First-principles data

With r²SCAN, we obtain for MoNi5 (Cmmm) (remark: without LO-TO splitting) an ω$_{max}$(Γ) of 271 cm-1.

With r²SCAN, we obtain for K$_{2}$O$_{6}$RuTi (Fm$\bar{3}$m) a unit cell dimension a of 7.754 Å, a calculated density of 4.604 g/cm³ and an average nearest-neighbour interatomic distance of 2.083 Å.

With GGA-PBEsol, we obtain for davemaoite (CaO$_{3}$Si) (Pm$\bar{3}$m) (+3% (110) biaxial strain) (remark: without LO-TO splitting) an ω$_{max}$(Γ) of 704 cm-1.

Calculations on CGaW$_{2}$ (P6$_{3}$/mmc) (pressurized to 1.5 GPa) with GGA-PBEsol yield a volume of 13.0 Å³ per atom.

Calculations on AgCu$_{4}$Sr (F$\bar{4}$3m) (fixed SrPd$_{4}$Ag cell) with r²SCAN yield an electronic density of states near the Fermi level (within about 0.2 eV) of 0.487 states/eV per atom, a polarization-averaged intraband plasma energy of 4.736 eV and a ρ × λ (directional average) of 14.44 10⁻¹⁶ Ω m².

Calculations on AgI$_{4}$InRb$_{2}$ (P2/m) with SCAN+rVV10 yield a reciprocal of the direction-averaged inverse hole effective mass of 0.990 mₑ.

With MACE-MPA-0 (machine-learned potential), we obtain for B$_{2}$Hf$_{4}$InP (P$\bar{6}$m2) an arithmetic mean of the Voigt and Reuss shear moduli of 70.37 GPa, an E$_{Hill}$ of 177.6 GPa, a C$_{11}$ of 196.8 GPa, a C$_{12}$ of 79.32 GPa, a C$_{13}$ of 83.37 GPa and a C$_{33}$ of 236.3 GPa.

Calculations on CaNi$_{4}$O$_{8}$ (R$\bar{3}$m) (+1.5% equibiaxial strain in (0001), other strain components zero) with r²SCAN yield a calculated E$_{gap}$ of 0.20 eV.

With TM, we obtain for TiCu2 (Cmcm) a volume of 12.9 Å³ per atom.

With rVV10, we obtain for ordered Ta$_{0.5}$Nb$_{0.5}$S$_{0.5}$Se$_{1.5}$ (P3m1) an electronic density of states near the Fermi level (within about 0.2 eV) of 0.921 states/eV per atom, an arithmetic mean of the Voigt and Reuss shear moduli of 20.66 GPa, an E$_{Hill}$ of 54.16 GPa, a C$_{11}$ of 147.8 GPa, a C$_{12}$ of 51.76 GPa and a C$_{13}$ of 11.49 GPa.

Calculations on LaSc2N (R-3m, #166) with MACE-MPA-0 (machine-learned potential) yield a C$_{44}$ of 21.43 GPa and a ν$_{VRH}$ of 0.252.

With r²SCAN, we obtain for Al$_{2}$Nb$_{3}$TiW$_{2}$ (I4mm) a calculated E$_{gap}$ of 0.00 eV.

Calculations on GaOPSe$_{3}$ (P1) with r²SCAN yield an orientationally averaged electronic relative permittivity ε$_{r}$,∞ of 5.285 and a mean long-wavelength refractive index of 2.299.

Calculations on BaBe2N2 (I4/mcm) with LDA yield a calculated lowest direct band-gap energy E$_{dir}$ of 1.259 eV.

With r²SCAN+rVV10, we obtain for O$_{2}$Te (Fdd2) (+1% (001) biaxial strain) a calculated E$_{gap}$ of 3.36 eV. Experiment gives unstrained O2Te (amorphous) an optical gap of 3.79 eV (UV optical absorption).

With r²SCAN, we obtain for MgO$_{3}$Zn$_{2}$ (I$\bar{4}$m2) (pressurized to 2 GPa) a volumetric strain of -1.358 %.